Computed values

HSE06 on r2SCAN geometries run on amorphous oxide of In and Ga in the atomic ratio 3:1, O atom (bonded to 3 In and 1 Ga; 3.95 Å from the defect) at interstitial H (charge -1; as H on metal; nearest metals In at 1.8 Å, In at 1.9 Å, Ga at 2.8 Å, Ga at 3.2 Å and In at 3.5 Å) (remark: such values missed their lab check; a learned potential made the glass; usually not the lowest form at this charge) finished: ¹⁷O quadrupolar coupling constant C_Q = 2.55 MHz
ωB97X-D3(BJ) run on gas-phase silylation Ir(acac)(CO)2 + Si2H6 → Ir(SiH3)(CO)2 + SiH3OC(CH3)(CHC(CH3)(O)), acac: acetylacetonate finished: change in entropy from reactants to products at 298 K and 1 bar = 42.5 J/(mol K), change in zero-point energy on reaction = 1.5 kJ mol⁻¹
r²SCAN run on amorphous InGaZnO4, 19 O atoms (those within 4 Å of the defect) at an O vacancy holding one H (charge -1; as H on metal; the missing O was bonded to 2 Ga and 1 Zn; nearest metals In at 2.0 Å, In at 2.1 Å, In at 2.4 Å, Ga at 2.8 Å and Ga at 3.5 Å) (remark: not checked against measurements; a learned potential made the glass; it may ionize in a larger cell; metals trap two of the electrons, and in HSE06 such forms are almost never as stable as charge +1; without the cell's charged background, about 0.2 eV higher per unit of positive charge) finished: average initial-state O 1s core-level binding energy shift relative to the same atoms in the defect-free structure = -0.23 eV
PBEsol run on C15 LaPt2 (space group Fd-3m), r2SCAN structure finished: resistivity–mean free path product, constant-λ approximation = 25.9 ×10⁻¹⁶ Ω m²
LAK on r2SCAN geometries run on amorphous In-Ga oxide (In:Ga = 1:5), O atom (bonded to 3 Ga at 1.88 to 1.89 Å), defect-free, quenched sample 1 (remark: such values missed their lab check; a learned potential made the glass) finished: ¹⁷O quadrupolar coupling constant C_Q = 5.25 MHz
r²SCAN run on monoclinic ZrO2 (space group P21/c), interstitial C, charge +4, C1 symmetry (remark: the structure may be metastable in r2SCAN) finished: average C–O bond length over 3 bonds to the defect C = 1.283 Å, total spin magnetic moment = 0 μ_B
r2SCAN with semicore states run on amorphous multicomponent oxide with In, Ga and Zn cations in a mole ratio of 3:1:2, O atom (bonded to 3 In and 1 Ga at 1.93 to 2.31 Å), no defects, quench #5 (remark: such values missed their lab check; a learned potential made the glass) finished: ¹⁷O quadrupolar coupling constant C_Q = -2.60 MHz
r²SCAN run on Cl at the coincidence interface of Mo(110) with β-Si3N4(0001), one solute atom per 1.05 nm², matched at 15:2 surface cells, rotated by 19.5°, Si3N4 strained by 3.6% and 1.5% (remark: not checked against measurements; an idealized interface, with no sites tried inside the Si3N4; the fracture surfaces are metastable) finished: surface segregation energy E_seg^surf relative to substitution in bulk Mo, solute on the Mo fracture surface (negative if bound) = -6.40 eV